First-principles data

Formula  Space group  Case  Functional  Remark  Result  experimental value
Ag1 Ba1 Pd1 Sn2  I-4m2  -  DFT (r2SCAN)  -  position of the reflectivity dip 390 nm; minimum reflectance of the dip 37 %  -
Nb1 Ni1 Te5  Cmcm  -  r²SCAN+rVV10  metallic, and in good metals electrons carry most of the heat  ratio of bulk modulus to shear modulus 2.07; longitudinal elastic wave velocity (v_l) 2.97 km s⁻¹; transverse acoustic velocity 1.61 km s⁻¹; average sound velocity 1.80 km s⁻¹; Debye temperature θ_D 179 K; minimum phonon thermal conductivity 0.39 W/m·K  -
Au1 Br6 Rb3  Immm  -  r²SCAN+rVV10 shifted to the HSE06 gap  -  calculated E_onset − E_g 0.08 eV; direct absorption onset at α = 10 μm⁻¹ 1.92 eV; direct absorption coefficient at 589 nm 47 per μm; ideal solar cell efficiency for a 0.5 μm thick absorber with direct absorption only 26.8 %  -
Al2 O3  P2_1/m  -  DFT (r2SCAN)  -  hull distance 93 meV atom⁻¹; cohesive energy 6.36 eV per atom; ρ_calc 3.31 g cm⁻³  Al2 O3 (R-3c): density 3.98 g/cm³ (ceramic, sintered); Al2 O3 (phase not stated): cohesive energy 3076 kJ/mol (298.15 K, enthalpy of atomisation at 298 K)
C12H12FN5O3  P-1  -  r²SCAN+rVV10  -  per-atom electron population of the occupied N(2p) states 3.7; barycentre of the filled part of the N 2p band referenced to the valence band edge E_v -4.98 eV; per-atom electron population of the occupied F(2p) states 5.3; barycentre of the filled part of the F 2p band referenced to the valence band edge E_v -5.82 eV  -
Sb1 Sn1 Ti6  Pm-3  -  DFT (r2SCAN)  -  per-atom electron population of the occupied Ti(3d) states 3.0; band center ε_3d − E_F of occupied Ti states -1.38 eV; per-atom electron population of the occupied Sn(5s) states 1.3; band center ε_5s − E_F of occupied Sn states -8.46 eV; per-atom electron population of the occupied Sn(5p) states 3.4; band center ε_5p − E_F of occupied Sn states -3.11 eV  -
Cl2 Cs2 I4 Np1  C2/m  -  r²SCAN+rVV10  -  magnitude of m_s(Np) with SOC 2.77 Bohr magnetons  -
Rb1 Se3 Si1  P-1  -  r²SCAN+rVV10  -  ⟨V_Bader⟩(Rb) 28.7 Å3; ⟨V_Bader⟩(Si) 8.5 Å3; ⟨V_Bader⟩(Se) 36.9 Å3  -
Nd1 O6 Rb3 Tm2  C2/m  -  DFT (r2SCAN)  -  electron effective mass 0.62 m₀  -
Cs3 F2 I1  Immm  -  r²SCAN+rVV10  -  electron density-of-states effective mass 0.41 m₀; electron effective density of states (Nc) at 300 K 6.7e+18 per cm³; energy distance from the lowest conduction band to the next 0.62 eV; effective mass of a hole (m*_h) 2.4 m₀; valence-band density-of-states effective mass 4.5 m₀; N_v at 300 K 2.4e+20 per cm³  -
Ge1 Rh2 V1  I4/mmm  -  DFT (r2SCAN)  -  on-site magnetic moment m_Rh 0.04 Bohr magnetons  -
Ag1 Sn3 Sr2  Cm  -  DFT (r2SCAN)  -  product of resistivity and electron mean free path along the least favourable axis 59.6 ×10⁻¹⁶ Ω m²  -
YPt3Si  P4mm  -  DFT (r2SCAN)  -  g(E_F) 0.46 per eV per atom  -
Sn1 V1 Y1  P4/nmm  -  DFT (r2SCAN)  -  per-atom electron population of the occupied Y(4d) states 2.1; band center ε_4d − E_F of occupied Y states -1.65 eV; per-atom electron population of the occupied V(3d) states 3.8; band center ε_3d − E_F of occupied V states -1.17 eV; per-atom electron population of the occupied Sn(5s) states 1.3; band center ε_5s − E_F of occupied Sn states -7.66 eV  -
Ge1 Pd2 Y1  Pnma  -  DFT (r2SCAN)  -  product of resistivity and electron mean free path along the least favourable axis 48.7 ×10⁻¹⁶ Ω m²  -
Cs4USe4  I-42m  -  r²SCAN+rVV10  -  on-site magnetic moment m_U 1.83 Bohr magnetons; on-site magnetic moment m_Se -0.04 Bohr magnetons  -
Cu1 Rh1 Sc1 Si2  I-4m2  -  DFT (r2SCAN)  -  compression modulus 151 GPa  -
Al2 Ni1 Tm1  Cmcm  -  DFT (r2SCAN)  metallic, and in good metals electrons carry most of the heat  ratio of bulk modulus to shear modulus 1.55; longitudinal elastic wave velocity (v_l) 5.31 km s⁻¹; transverse acoustic velocity 3.13 km s⁻¹; average sound velocity 3.47 km s⁻¹; Debye temperature θ_D 401 K; minimum phonon thermal conductivity 0.97 W/m·K  -
Br5 Cs2 Hg1 K1  Cmc2_1  -  r²SCAN+rVV10  -  per-atom electron population of the occupied Cs(5p) states 6.0; barycentre of the filled part of the Cs 5p band referenced to the valence band edge E_v -6.43 eV; per-atom electron population of the occupied K(3p) states 6.0; barycentre of the filled part of the K 3p band referenced to the valence band edge E_v -11.73 eV; per-atom electron population of the occupied Hg(5d) states 10; barycentre of the filled part of the Hg 5d band referenced to the valence band edge E_v -5.50 eV  -
Ag1 As1 Ca1  P-62m  -  DFT (r2SCAN)  -  per-atom electron population of the occupied Ag(4d) states 9.9; band center ε_4d − E_F of occupied Ag states -5.24 eV; per-atom electron population of the occupied As(4s) states 1.8; band center ε_4s − E_F of occupied As states -11.30 eV; per-atom electron population of the occupied As(4p) states 4.7; band center ε_4p − E_F of occupied As states -2.96 eV  -
Li1 Ni1 Sc1 Sn1  F-43m  -  DFT (r2SCAN)  -  per-atom electron population of the occupied Sn(5p) states 3.6; barycentre of the filled part of the Sn 5p band referenced to the valence band edge E_v -2.96 eV  -
Au3 La1 Sb2  P-1  -  hybrid DFT (HSE06)  -  bandgap calculated with spin–orbit coupling (SOC) 0.00 eV  -
La1 Pd6 Y1  P4/mmm  -  DFT (r2SCAN)  -  unscreened Drude plasma frequency ħω_p 4.27 eV; position of the lowest plasmon resonance 1.04 eV; photon-energy span of the clear window above the plasmon 0.00 eV; solar absorptivity of the opaque material 52 %; visible light transmission (VLT) through a 10 nm film 20 %; width of the photon-energy range with hyperbolic dispersion 0.00 eV  -
Ir5 Si3 Zr2  Cmc2_1  193Ir Mössbauer spectroscopy  DFT (r2SCAN)  -  ⟨δ⟩ relative to Ir metal -0.16 mm/s  -
Ti2Cu3Al  P63/mmc  -  DFT (r2SCAN)  -  plasma energy 4.04 eV; rms band velocity at the Fermi level 3.96 ×10⁵ m/s; ρ_0λ product 12.8 ×10⁻¹⁶ Ω m²; min. plasma freq. 3.80 eV; maximum plasma frequency 4.48 eV; resistivity scaling figure of merit ρλ for the best axis 10.2 ×10⁻¹⁶ Ω m²  -
Ag2 Cu1 Zn1  Imm2  -  DFT (r2SCAN)  -  per-atom electron population of the occupied Cu(3d) states 9.8; band center ε_3d − E_F of occupied Cu states -2.78 eV; per-atom electron population of the occupied Ag(4d) states 9.9; band center ε_4d − E_F of occupied Ag states -5.18 eV; per-atom electron population of the occupied Zn(3d) states 10; band center ε_3d − E_F of occupied Zn states -7.75 eV  -
MgHfMoO6  P42nm  -  DFT (r2SCAN)  -  calculated minimum direct band gap with spin-orbit coupling 2.15 eV  -
Hf1 S4 Ti1  P2/m  -  r²SCAN+rVV10  -  elastic stiffness constant C46 -3.1 GPa  -
Co8 Fe1 Hf3  R3m  -  DFT (r2SCAN)  -  Fermi-level DOS projected onto Hf 5d orbitals (per eV per Hf atom) 0.46; Fermi-level DOS projected onto Fe 3d orbitals (per eV per Fe atom) 0.47; Fermi-level DOS projected onto Co 3d orbitals (per eV per Co atom) 0.61  -
As1 Ca1 N1 Ni2  Cmcm  -  DFT (r2SCAN)  -  ⟨q_Bader⟩(Ca) 1.44 e; ⟨q_Bader⟩(Ni) 0.26 e; ⟨q_Bader⟩(As) -0.57 e; ⟨q_Bader⟩(N) -1.39 e  -
Dy3 Np1 Rb3 S8  R-3m  -  r²SCAN+rVV10  -  per-atom electron population of the occupied S(3p) states 4.8; barycentre of the filled part of the S 3p band referenced to the valence band edge E_v -1.82 eV  -
Ga2 Mn1  P4/mmm  -  DFT (r2SCAN)  -  product of resistivity and electron mean free path along the least favourable axis 15.0 ×10⁻¹⁶ Ω m²  -